Calculated properties

[MACE-MPA-0 (machine-learned potential)] Ba2BiAsO6 (space group Fm-3m): lowest optical phonon at the zone centre (negative if imaginary) = 23.02 cm⁻¹
[r²SCAN] CaB4O7 (space group Cmcm): lowest optical phonon at the zone centre (negative if imaginary) = 198.0 cm⁻¹
[PET-OMat-S (machine-learned potential)] TiNi2Si3 (space group R3m): lowest optical phonon at the zone centre (negative if imaginary) = 127.6 cm⁻¹
[MACE-MPA-0 (machine-learned potential)] Sr2Au2Bi (space group Immm) (remark: doubtful: it relaxed to a cell whose proportions differ from the given one's by over 8%): lowest optical phonon at the zone centre (negative if imaginary) = 44.51 cm⁻¹
[GGA-PBEsol] LaCuAuSn2 (space group I-4m2): lowest optical phonon at the zone centre (negative if imaginary) = -45.50 cm⁻¹
[GGA-PBEsol] α-Li3N, +2.4% equibiaxial strain in (0001): lowest optical phonon at the zone centre (negative if imaginary) = -66.43 cm⁻¹
[PET-OMat-S (machine-learned potential)] Nb3Mn2Ag (space group P4/mmm): lowest optical phonon at the zone centre (negative if imaginary) = 73.13 cm⁻¹
[PET-OMAD-S (machine-learned potential)] Zr6C (space group P-31m): lowest optical phonon at the zone centre (negative if imaginary) = 104.4 cm⁻¹
[PET-OMat-S (machine-learned potential)] CsSrH3 (space group Pm-3m), +2% uniaxial strain along [001], other dimensions held: lowest optical phonon at the zone centre (negative if imaginary) = 53.70 cm⁻¹
[PET-OMat-S (machine-learned potential)] Nb3Cu (space group Pm-3n): lowest optical phonon at the zone centre (negative if imaginary) = 83.56 cm⁻¹
[EAM (force field)] Co4Cu3Al (space group Cm): lowest optical phonon at the zone centre (negative if imaginary) = 88.11 cm⁻¹
[PET-OMat-S (machine-learned potential)] CoPdAs (space group F-43m): lowest optical phonon at the zone centre (negative if imaginary) = 183.8 cm⁻¹
[rev-vdW-DF2] HfZrSeO5 (space group Pm): lowest optical phonon at the zone centre (negative if imaginary) = 100.1 cm⁻¹
[MACE-MPA-0 (machine-learned potential)] Sn3Ge12Si (space group P3m1): lowest optical phonon at the zone centre (negative if imaginary) = 26.88 cm⁻¹
[PET-OMat-S (machine-learned potential)] GaAl2BN4 (space group P2/m): lowest optical phonon at the zone centre (negative if imaginary) = -526.9 cm⁻¹
[PET-OMat-S (machine-learned potential)] LaRuGa3 (space group I4mm): lowest optical phonon at the zone centre (negative if imaginary) = 45.00 cm⁻¹